* monoclinic ZrO2 in P21/c, Hf on Zr's site next to interstitial O, charge +1, spin 1/2, about C1 symmetry, nucleus: Zr with 8 O at 2.10 to 2.30 Å, 2.19 Å from the atom with the most spin: DD-PBE0 on HSE06 geometries (remark: this charge is never the stable one; the isotropic part lacks core polarization) anisotropic component (A∥ − A_iso)/2 of the ⁹¹Zr hyperfine tensor -0.27 MHz